Calculated properties

When Re$_\text{Si}$ in 4H-SiC (4H phase, h site of the Si sublattice, +1 charge state, spin moment 2 μ$_B$) is calculated with r2SCAN, the displacement of Re from the lattice site is 0.00 Å.